{"formula": "YNbSi", "sg": "P4/nmm", "case": "(100) surface, 7.9 Å film", "xc": "r2SCAN+D3(BJ)", "average DOS within approximately ±0.2 eV of the Fermi level [states/eV per atom]": 0.858}
{"formula": "Ca₂Ni(010)", "sg": "Pnma", "case": "film 3.9 angstroms in thickness", "xc": "HSE12s", "average DOS within approximately ±0.2 eV of the Fermi level [states/eV per atom]": 0.585}
{"formula": "Y2Cr2C3", "sg": "C2/m", "xc": "rMS-RPBEl", "average DOS within approximately ±0.2 eV of the Fermi level [states/eV per atom]": 0.638}
{"formula": "Sr₂RhGa₆", "case": "(101̄0)-oriented film, about 10 Å thick, orientation given in the ordered crystal's axes, with aluminum in place of the outermost gallium", "xc": "DFT (PBEsol)", "average DOS within approximately ±0.2 eV of the Fermi level [states/eV per atom]": 0.455}
{"formula": "Ca₂CuO₂Cl₂(100)", "sg": "I4/mmm", "case": "film 7.6 angstroms in thickness", "xc": "HSEsol", "average DOS within approximately ±0.2 eV of the Fermi level [states/eV per atom]": 0.211}
{"formula": "Zr4Ag", "sg": "I4/mmm", "case": "(101) surface, 9.4 Å film", "xc": "HSE06 hybrid DFT", "average DOS within approximately ±0.2 eV of the Fermi level [states/eV per atom]": 0.835}
{"formula": "Co₂AlSi", "sg": "P4/mmm", "xc": "r2SCAN meta-GGA", "average DOS within approximately ±0.2 eV of the Fermi level [states/eV per atom]": 0.409, "⟨vF⟩ [10⁵ m/s]": 4.073, "VRH shear modulus G [GPa]": 117.3, "Young's modulus (Voigt–Reuss–Hill average) [GPa]": 298.1, "C11 [GPa]": 404.6, "C12 [GPa]": 100.7}
{"formula": "RhCu₄Al₅", "case": "(110)-oriented film, ~9 Å thick ({310} of the parent cubic lattice)", "xc": "HSEsol", "average DOS within approximately ±0.2 eV of the Fermi level [states/eV per atom]": 0.258}
{"formula": "SmNi2Ge2", "sg": "I4/mmm", "case": "(100) surface, 8.1 Å film", "xc": "DFT (PBEsol)", "average DOS within approximately ±0.2 eV of the Fermi level [states/eV per atom]": 2.246, "DOS spin polarization near EF [%]": 76.57}
{"formula": "Ta2Rh", "sg": "I4/mcm", "xc": "optB88-vdW", "average DOS within approximately ±0.2 eV of the Fermi level [states/eV per atom]": 0.746}
{"formula": "Cr₂CoB₂(101)", "sg": "P4/mbm", "case": "film 7.8 angstroms in thickness", "xc": "HSE06 hybrid DFT", "average DOS within approximately ±0.2 eV of the Fermi level [states/eV per atom]": 0.171, "DOS spin polarization near EF [%]": -0.09, "max. atomic spin moment ms [μB]": 3.349}
{"formula": "ScV₂", "sg": "I4/mmm", "xc": "MS1", "average DOS within approximately ±0.2 eV of the Fermi level [states/eV per atom]": 0.893, "⟨vF⟩ [10⁵ m/s]": 2.996}
{"formula": "IrGe₂(110)", "sg": "Fm3̄m", "case": "film 12.5 angstroms in thickness", "xc": "DFT (PBEsol)", "remark": "doubtful", "average DOS within approximately ±0.2 eV of the Fermi level [states/eV per atom]": 0.381}
{"formula": "YCu₄(001)", "sg": "I4/mmm", "case": "film 8.9 angstroms in thickness", "xc": "DFT-LDA", "average DOS within approximately ±0.2 eV of the Fermi level [states/eV per atom]": 0.557}
{"formula": "FePdSb4", "sg": "P21/c", "case": "(010) surface, 12.7 Å film", "xc": "HSE06 hybrid DFT", "remark": "doubtful: the cells may differ in a second way, such as a distortion that only some of them made, so their differences needn't come from the stated change", "average DOS within approximately ±0.2 eV of the Fermi level [states/eV per atom]": 0.223}
{"formula": "IrPt8", "sg": "I4/mmm", "case": "(110) surface, 11.7 Å film", "xc": "r2SCAN meta-GGA", "average DOS within approximately ±0.2 eV of the Fermi level [states/eV per atom]": 1.713}
{"formula": "La₂SnO", "case": "(001)-oriented film, about 9 Å thick, orientation given in the ordered crystal's axes, with lutetium in place of the outermost lanthanum", "xc": "MGGAC", "average DOS within approximately ±0.2 eV of the Fermi level [states/eV per atom]": 0.224}
{"formula": "Ti₃Ir₂NiIn₂Al", "case": "(010)-oriented film, about 13 Å thick, orientation given in the ordered crystal's axes, with magnesium in place of the outermost indium", "xc": "DFT-LDA", "remark": "doubtful: the average over energy may be far from the value at the Fermi level itself, and can even change the other way", "average DOS within approximately ±0.2 eV of the Fermi level [states/eV per atom]": 0.831}
{"formula": "In₄Bi(001)", "sg": "C2/m", "case": "film 11.0 angstroms in thickness", "xc": "DFT-LDA", "average DOS within approximately ±0.2 eV of the Fermi level [states/eV per atom]": 0.548}
{"formula": "CaMgAl(101̄0)", "sg": "P6̄2m", "case": "film 20.3 angstroms in thickness", "xc": "HSE06 hybrid DFT", "remark": "doubtful", "average DOS within approximately ±0.2 eV of the Fermi level [states/eV per atom]": 0.492}
{"formula": "Sr₂Pt₄Si₃(100)", "sg": "I4̄m2", "case": "film 4.1 angstroms in thickness", "xc": "r2SCAN+D3(BJ)-ATM", "average DOS within approximately ±0.2 eV of the Fermi level [states/eV per atom]": 0.468}
{"formula": "NbW₂(100)", "sg": "Cmmm", "case": "film 9.5 angstroms in thickness", "xc": "HSE06 hybrid DFT", "average DOS within approximately ±0.2 eV of the Fermi level [states/eV per atom]": 0.683}
{"formula": "La₃Cu₂Zn₇(100)", "sg": "C2/m", "case": "film 8.8 angstroms in thickness", "xc": "HSE12s", "average DOS within approximately ±0.2 eV of the Fermi level [states/eV per atom]": 0.599}
{"formula": "IrPd₅(112̄0)", "sg": "P6̄m2", "case": "film 4.1 angstroms in thickness", "xc": "DFT-LDA", "average DOS within approximately ±0.2 eV of the Fermi level [states/eV per atom]": 1.861}
{"formula": "HfTiCu", "sg": "I4mm", "xc": "HISS", "average DOS within approximately ±0.2 eV of the Fermi level [states/eV per atom]": 0.353, "⟨vF⟩ [10⁵ m/s]": 4.552}
{"formula": "NdPtIn", "sg": "P-62m", "xc": "HSEsol", "average DOS within approximately ±0.2 eV of the Fermi level [states/eV per atom]": 0.524, "DOS spin polarization near EF [%]": -12.94, "max. atomic spin moment ms [μB]": 3.101}
{"formula": "ScTa₂Ga₄", "case": "(101)-oriented film, about 13 Å thick, orientation given in the ordered crystal's axes, with zinc in place of the outermost gallium", "xc": "r2SCAN meta-GGA", "average DOS within approximately ±0.2 eV of the Fermi level [states/eV per atom]": 0.768}
{"formula": "PdCo2Ge2", "sg": "P4/mbm", "case": "(101) surface, 8.8 Å film", "xc": "DFT (PBEsol)", "average DOS within approximately ±0.2 eV of the Fermi level [states/eV per atom]": 0.791, "DOS spin polarization near EF [%]": -19.55, "max. atomic spin moment ms [μB]": 1.169}
{"formula": "NbNi₂Sn(110)", "sg": "Fm3̄m", "case": "film 8.7 angstroms in thickness", "xc": "DFT-LDA", "average DOS within approximately ±0.2 eV of the Fermi level [states/eV per atom]": 0.599}
{"formula": "Sc₄Rh₂Ga(0001)", "sg": "R3̄m", "case": "film 21.8 angstroms in thickness", "xc": "r2SCAN meta-GGA", "average DOS within approximately ±0.2 eV of the Fermi level [states/eV per atom]": 0.532}
{"formula": "Sc₂NiAl₄Si₂(101)", "sg": "I4/mmm", "case": "film 7.8 angstroms in thickness", "xc": "DFT (PBEsol)", "average DOS within approximately ±0.2 eV of the Fermi level [states/eV per atom]": 0.535}
{"formula": "MnFeNi₂", "sg": "R3m", "xc": "HSE06 hybrid DFT", "remark": "doubtful: the result may owe much to the strain of another method's geometry", "average DOS within approximately ±0.2 eV of the Fermi level [states/eV per atom]": 0.308, "DOS spin polarization near EF [%]": -35.57, "max. atomic spin moment ms [μB]": 3.502}